Calculations on C10H12Br8MnN6 (space group P-1) with r2SCAN+rVV10 yield a mean Bader basin volume (Mn) of 14.6 Å³, a mean Bader basin volume (C) of 8.7 Å³, a mean Bader basin volume (N) of 15.3 Å³, a mean Bader basin volume (H) of 3.7 Å³ and a mean Bader basin volume (Br) of 38.4 Å³.